First-principles data

| crystal | space group | system | theory | remark | result |
|---|---|---|---|---|---|
| SrAu2AgZn2 | P-3m1 | (10-10) surface, 3.9 Å film | DFT (r2SCAN) | doubtful | density of states within about 0.2 eV of the Fermi energy 0.215 states/eV per atom |
| Nb2CuSi2 | Immm | (010) surface, 12.9 Å film | HSE03 | - | density of states within about 0.2 eV of the Fermi energy 0.472 states/eV per atom |
| Y2RuCo | Fm-3m | - | WC | - | density of states within about 0.2 eV of the Fermi energy 0.568 states/eV per atom; average v_F 5.384 10⁵ m/s |
| LaZnAsN | No. 186 | - | r2SCAN+SOC | - | density of states within about 0.2 eV of the Fermi energy 0.878 states/eV per atom |